Relaxed structures from a DFT study of amorphous Ti45Si30C25; melt-quenched

They can include metastable forms, forms that only their symmetry keeps from distorting, and reference structures, such as a clean host or a free molecule. Many lattices were held, and may come from another functional. Learned potentials proposed many of the starting structures, and made any amorphous part.

A cell of the glass (35 C, 42 Si and 63 Ti atoms), relaxed in PBEsol with its volume free:
140
Lattice="12.1284 0 0 0 12.1284 0 0 0 12.1284" pbc="T T T"
C 3.479 0.26 0.016
Ti 1.437 3.269 0.127
Ti 10.805 4.623 0.101
Si 11.174 10.367 0.133
Ti 0.09 0.672 0.171
Si 4.214 3.719 0.316
Ti 5.389 11.728 0.333
Ti 6.478 2.324 0.554
Si 7.862 4.701 0.712
Si 3.599 9.026 0.673
Ti 6.986 7.117 1.002
Ti 11.248 7.881 1.078
Si 7.047 10.007 1.14
C 9.123 7.789 1.24
Ti 2.324 11.167 1.151
C 8.254 2.007 1.33
C 1.308 1.671 1.502
Ti 3.568 1.503 1.658
Si 10.379 12.029 1.771
C 5.646 0.893 1.894
Si 2.717 5.082 1.873
Ti 11.32 2.428 1.962
C 9.364 1.563 2.089
Si 0.086 4.902 2.133
Ti 1.838 7.615 2.104
Ti 5.552 4.809 2.233
Si 0.391 9.798 2.182
Ti 7.651 0.21 2.291
C 10.428 4.264 2.349
Si 4.476 7.271 2.257
C 7.556 5.475 2.384
Ti 9.636 6.182 2.502
C 12.031 6.715 2.714
Ti 8.442 3.465 2.822
Si 5.715 9.207 2.915
Ti 8.523 8.846 2.956
Ti 0.792 0.323 3.12
C 2.888 11.882 3.055
Si 6.022 2.284 3.161
Ti 1.639 2.963 3.187
Ti 3.2 9.7 3.319
Ti 4.918 11.921 3.511
C 2.929 1.04 3.707
C 11.966 2.082 3.928
Si 3.626 4.538 4.046
Si 10.226 10.531 3.989
Ti 10.045 1.03 4.133
Ti 1.282 5.726 4.127
Ti 7.462 6.349 4.211
Ti 11.356 7.961 4.239
C 9.349 7.251 4.293
Ti 11.069 3.878 4.386
Si 0.752 10.147 4.493
Si 7.907 11.087 4.622
Ti 4.124 6.955 4.742
Si 1.857 8.096 4.917
Ti 4.097 2.133 5.021
Ti 5.986 4.252 5.042
Si 6.511 8.462 4.992
Si 4.654 9.813 5.33
Ti 7.172 1.522 5.353
Si 8.595 3.648 5.354
Ti 2.587 11.871 5.433
Si 11.869 12.074 5.517
C 11.748 5.389 5.659
C 0.753 4.469 5.771
Ti 8.857 8.681 5.806
Ti 0.861 2.161 5.873
Si 5.41 12.005 5.912
C 7.552 5.218 6.003
Ti 9.688 5.962 6.075
C 5.581 2.903 6.404
Ti 2.69 4.014 6.42
C 2.845 1.682 6.625
C 10.437 9.676 6.634
Ti 9.53 11.457 6.603
Ti 0.932 6.596 6.714
Ti 9.887 2.076 7.029
Ti 6.492 6.772 7.029
Ti 0.32 10.104 7.01
Si 3.814 6.126 7.131
Si 10.946 7.984 7.149
Ti 6.818 10.011 7.067
Ti 3.219 8.64 7.18
C 2.486 10.715 7.15
Ti 7.052 3.814 7.603
Ti 11.941 4.207 7.62
Ti 4.828 1.517 7.701
C 11.979 2.121 7.654
C 9.041 7.424 7.708
C 7.856 8.262 7.708
Si 7.581 0.791 7.791
Si 4.301 10.991 7.752
Si 11.517 0.325 7.972
Si 9.482 4.277 8.136
Ti 2.127 0.499 8.188
C 8.117 11.18 8.259
C 0.186 6.026 8.706
Ti 9.271 9.455 8.74
C 6.775 5.578 8.84
Si 5.231 8.98 8.815
Si 1.962 10.051 8.829
Ti 0.619 8.009 9.012
C 4.118 0.084 9.147
Si 1.962 3.186 9.098
Ti 10.193 6.411 9.245
Ti 2.25 5.894 9.269
Si 8.853 2.277 9.376
C 8.087 5.264 9.379
Ti 4.923 6.508 9.379
Ti 6.266 11.432 9.612
Ti 9.525 12.096 9.608
Si 6.409 2.304 9.745
Ti 11.598 2.238 9.809
Ti 7.507 7.401 9.774
Si 3.154 8.254 9.996
Ti 0.041 11.068 9.952
Si 0.054 4.787 10.121
Si 3.876 4.23 10.176
C 7.395 9.454 10.277
Si 1.679 1.234 10.527
Si 11.028 8.514 10.625
C 10.24 10.321 10.565
Ti 4.159 1.557 10.671
Si 8.897 4.186 10.738
Ti 3.18 11.023 10.686
Ti 6.325 4.832 10.888
C 6.22 0.964 11.061
C 5.911 6.832 11.264
Ti 5.622 8.856 11.27
C 7.15 10.431 11.294
Si 7.83 0.053 11.635
Ti 1.261 8.848 11.672
Si 9.311 6.647 11.839
Ti 8.844 9.161 11.788
C 0.906 10.909 11.799
Ti 9.602 1.876 11.904
Si 0.999 6.202 11.948
C 11.483 2.653 11.953
Ti 3.899 6.428 12.024

A cell of the glass (35 C, 42 Si and 63 Ti atoms), relaxed in PBEsol with its volume free:
140
Lattice="12.1224 0 0 0 12.1224 0 0 0 12.1224" pbc="T T T"
C 2.24 9.203 0.113
Si 11.083 4.826 0.199
C 3.676 1.2 0.343
Ti 3.892 3.299 0.336
Ti 5.753 0.614 0.378
Ti 6.885 8.055 0.378
Ti 3.078 11.277 0.398
C 7.541 1.796 0.529
Ti 9.454 2.631 0.612
Si 4.83 6.417 0.55
Ti 8.702 5.49 0.942
C 8.758 7.661 1.146
Si 11.139 9.869 1.136
C 5.715 3.761 1.295
Ti 4.006 8.776 1.269
Si 0.727 6.264 1.391
Si 1.234 8.657 1.647
Ti 8.209 0.264 1.741
C 10.133 1.013 1.719
Si 11.764 1.926 1.734
Si 1.508 3.403 1.673
Si 6.47 10.343 1.695
Si 1.182 0.001 1.917
Ti 10.704 7.364 1.896
Si 7.333 3.087 2.029
C 4.859 4.606 1.965
Ti 3.003 5.521 2.077
Ti 8.855 9.534 2.33
Ti 3.418 1.177 2.515
Si 4.415 11.008 2.596
Ti 11.183 4.648 2.745
Si 8.015 7.121 2.804
Ti 11.067 11.628 2.929
C 9.589 5.927 2.971
Ti 5.606 6.344 2.963
Si 5.998 1.052 3.052
Ti 2.166 10.264 3.395
C 9.045 11.293 3.421
Ti 9.834 1.976 3.646
Si 3.494 7.825 3.714
Si 11.345 9.071 3.742
Si 2.45 3.388 3.786
Ti 6.145 9.184 3.935
Ti 5.329 3.587 3.964
Ti 8.226 4.704 3.982
C 8.241 8.442 4.078
Ti 0.731 1.531 4.164
C 10.951 3.561 4.417
Ti 0.859 7.186 4.397
C 9.721 12.04 4.424
C 3.42 1.948 4.493
Ti 7.653 0.033 4.639
Si 2.757 5.508 4.584
C 6.229 5.418 4.662
Ti 9.92 6.93 4.812
C 6.088 10.982 4.981
Ti 9.218 9.954 5.086
Si 4.264 10.62 5.145
Si 0.549 10.866 5.226
Si 7.513 2.442 5.263
C 11.278 2.499 5.311
Ti 0.476 4.361 5.433
Ti 7.347 7.156 5.511
Ti 2.654 0.318 5.562
Ti 4.72 6.459 5.699
Ti 5.342 0.864 5.75
C 8.664 5.46 5.902
Ti 10.681 0.567 6.005
C 0.671 0.382 6.083
C 5.617 2.843 6.116
Ti 2.531 9.029 6.142
Ti 3.392 3.252 6.233
Ti 9.754 3.621 6.363
Ti 6.68 4.511 6.484
C 0.987 7.714 6.451
Si 5.244 8.76 6.529
Ti 11.433 9.012 6.463
Si 11.675 6.466 6.758
Ti 2.104 5.983 6.925
Ti 6.899 10.636 6.985
Ti 0.612 2.152 7.099
C 1.563 3.948 7.194
Si 8.807 8.514 7.24
Si 9.378 10.991 7.37
C 5.942 0.265 7.67
Ti 7.955 1.236 7.747
Si 3.135 1.187 7.837
C 9.822 2.052 7.774
Si 4.39 5.109 7.804
Ti 8.574 5.943 7.913
Si 6.18 6.731 7.924
Ti 1.266 11.208 7.856
Ti 4.201 10.959 7.973
C 2.714 9.499 8.145
C 11.003 2.711 8.182
Ti 5.379 2.394 8.381
Ti 3.878 7.696 8.525
Ti 1.068 8.202 8.536
Ti 12.065 4.52 8.652
Si 11.347 9.979 8.827
Si 6.097 9.068 8.885
C 8.496 11.637 8.947
C 10.145 5.266 9.046
Ti 10.445 7.507 9.009
Ti 10.578 0.561 9.074
Ti 2.675 3.456 9.053
Si 6.948 4.293 9.054
Si 1.339 1.29 9.44
Si 2.171 5.992 9.428
C 7.244 2.318 9.55
Ti 9.372 3.287 9.517
Ti 6.319 11.669 9.598
C 0.866 10.135 9.678
Si 7.918 7.765 9.796
C 0.945 2.973 10.225
Ti 2.86 9.797 10.245
Si 9.529 10.576 10.18
C 4.412 11.143 10.234
C 6.231 1.456 10.31
Ti 3.995 1.123 10.413
C 4.396 3.17 10.352
Ti 4.503 5.197 10.358
Si 9.525 5.874 10.701
Si 0.082 6.635 10.698
Ti 8.264 0.866 10.842
C 10.119 1.694 10.817
Si 4.811 7.948 10.8
Si 0.957 11.558 10.918
Si 6.961 5.782 11.149
Si 11.555 2.757 11.229
Ti 0.3 9.059 11.326
Ti 6.514 3.23 11.471
Ti 1.511 4.597 11.492
Ti 9.622 8.428 11.602
Si 5.377 10.194 11.604
Ti 2.459 7.185 11.656
Ti 1.635 1.603 12.005
Si 8.006 10.589 11.987
Ti 10.871 0.092 12.094
C 3.401 5.333 12.081

A cell of the glass (35 C, 42 Si and 63 Ti atoms), relaxed in PBEsol with its volume free:
140
Lattice="12.1705 0 0 0 12.1705 0 0 0 12.1705" pbc="T T T"
C 4.502 1.272 0.064
Ti 5.648 8.556 0.051
C 9.46 5.37 0.49
Ti 2.774 10.04 0.516
Ti 2.23 4.434 0.622
Ti 5.189 5.842 0.875
Ti 2.65 0.901 1.026
Ti 8.031 6.769 0.957
Si 0.483 6.329 1.148
C 10.605 11.554 1.136
Ti 5.103 11.73 1.148
Si 10.298 3.84 1.222
Ti 4.734 2.881 1.392
Ti 7.691 3.863 1.356
C 9.701 8.089 1.394
C 0.862 9.741 1.364
C 9.413 10.958 1.374
Si 3.676 7.829 1.862
Ti 8.023 9.677 1.932
C 3.297 11.373 2.049
C 6.834 5.597 2.137
Ti 11.074 9.576 2.066
Ti 0.002 2.35 2.334
Si 6.534 1.358 2.541
C 11.41 4.369 2.621
C 8.973 7.884 2.572
Si 5.815 8.509 2.562
Si 2.537 2.988 2.737
Si 3.422 5.402 2.671
Ti 10.636 6.441 2.78
Ti 1.37 11.115 2.861
Ti 1.411 8.21 3.008
C 1.459 1.192 3.154
Si 6.306 11.158 3.214
Ti 9.569 11.882 3.228
Si 8.747 2.224 3.268
Si 5.904 4.547 3.353
Ti 3.673 0.77 3.487
Ti 3.941 9.982 3.462
Ti 1.008 5.065 3.555
Ti 7.477 6.888 3.578
C 10.507 1.665 3.693
C 11.556 8.001 4.005
C 7.976 10.606 3.952
C 11.093 10.739 4.049
C 0.265 6.875 4.177
C 1.815 0.51 4.349
C 1.984 9.774 4.277
Ti 4.591 6.958 4.388
Ti 9.6 8.972 4.357
Ti 10.766 3.634 4.488
Ti 11.924 0.462 4.66
Si 5.453 1.913 4.813
Si 9.143 5.664 4.874
Ti 3.877 4.052 4.964
Ti 6.517 9.302 4.993
Ti 7.442 0.305 5.075
Ti 1.625 2.488 5.16
Si 8.095 3.482 5.161
Si 4.972 11.563 5.244
C 6.482 7.267 5.292
Ti 0.173 9.455 5.334
C 1.921 4.49 5.396
Si 2.964 8.663 5.451
Ti 2.436 11.353 5.649
Si 10.024 11.177 5.672
Ti 9.581 1.577 5.893
Ti 6.501 5.288 5.888
Ti 11.188 6.664 5.881
Ti 2.303 6.308 6.109
C 4.353 5.717 6.219
Si 0.322 4.484 6.391
C 9.793 9.452 6.401
Ti 8.291 7.638 6.524
Si 11.88 2.023 6.641
C 11.102 0.215 6.652
Si 3.704 2.032 6.818
Ti 6.404 2.751 6.893
C 6.659 9.146 7.128
Ti 5.514 7.314 7.151
Ti 4.621 9.852 7.182
Ti 8.959 4.819 7.298
Ti 8.099 10.476 7.25
Si 0.385 11.339 7.359
Ti 5.572 0.284 7.637
Si 7.95 0.876 7.56
C 10.099 6.696 7.64
Si 2.17 9.673 7.56
Si 0.664 7.709 7.708
C 7.294 6.291 7.794
Ti 4.075 4.476 8.051
Ti 10.556 8.732 8.164
Si 10.521 2.945 8.296
Ti 2.761 0.028 8.426
Ti 1.341 2.778 8.378
Si 1.613 5.305 8.54
Ti 10.177 0.142 8.62
Si 6.649 4.667 8.55
C 3.359 2.316 8.716
C 4.709 8.353 8.762
C 4.601 11.133 8.764
Ti 11.095 5.39 8.924
Si 8.76 6.916 8.944
Ti 2.902 7.399 8.911
Si 5.341 2.319 9.187
Ti 6.268 9.705 9.391
Ti 8.215 2.59 9.486
Si 0.505 0.6 9.558
Si 8.806 10.152 9.647
Si 7.46 0.024 9.719
Ti 0.876 9.749 9.655
Ti 5.544 6.805 9.904
Ti 3.677 9.688 9.981
C 11.105 0.234 10.482
Si 1.007 3.975 10.527
Si 3.459 5.254 10.502
Ti 4.8 12.136 10.559
Ti 11.091 2.396 10.745
Ti 3.469 2.55 10.837
Ti 8.403 5.209 10.8
C 2.049 8.401 10.823
Si 10.804 9.697 10.776
Ti 5.868 4.214 10.93
Ti 0.97 6.498 10.851
Si 7.765 7.972 10.89
Si 2.26 11.818 10.881
C 7.669 3.3 11.422
Si 11.004 4.936 11.398
C 5.056 10.366 11.542
Ti 9.441 11.939 11.534
C 6.665 6.407 11.59
Si 3.459 7.411 11.576
Si 6.962 10.886 11.822
Ti 6.607 1.515 11.865
Ti 10.458 7.342 11.871
Si 0.993 2.17 12.045
C 4.124 4.214 12.034
Si 9.018 2.181 12.096
Si 0.504 8.695 12.062
Ti 0.037 11.608 12.145
